First-principles data

Be4Cd2S3Se3 (P1, No. 1) by PET-OMAD-S (machine-learned potential) (remark: without LO-TO splitting) => highest optical phonon frequency at Γ 542 cm^-1
In2TeSe (Fmmm) by SCAN+rVV10 => V/N 30.1 Å³/atom
Al4As3Ga4Sb5 (P3m1, No. 156), (11-20)-plane biaxial strain: -2.25%, cell clamped out of plane by r2SCAN => strain energy per atom 13.38 meV/atom, mean biaxial stress (tension positive) -3.691 GPa
beryllium telluride (F-43m, No. 216), (111)-plane biaxial strain: +1.6% by HSE06 => average electron effective mass 0.35 m₀
dihafnium silicide (I4/mcm, No. 140) by SevenNet-0 (machine-learned potential) => G_H 53.13 GPa, Hill Young's modulus E_H 142.2 GPa, C11 202.7 GPa, C12 101.3 GPa, C13 123.3 GPa, C33 227.0 GPa
Ga4Pd2Sc (R-3m, No. 166), ε_[11-20] = -2%, uniaxial by PET-OMAD-S (machine-learned potential) => V/N 16.3 Å³/atom
Co2MnPdRu2 (P4mm, No. 99) by rVV10 (remark: not the ground state) => N(E) within ~0.2 eV of E_F 1.397 states/eV per atom, spin polarization ratio near the Fermi energy -3.32 %, G_H 91.51 GPa, Hill Young's modulus E_H 233.6 GPa, C11 294.4 GPa, C12 53.62 GPa
C2H3AgClN (P21/m, No. 11), at 4.5 gigapascals by HSE06+D3 => computed minimum direct band gap 4.248 eV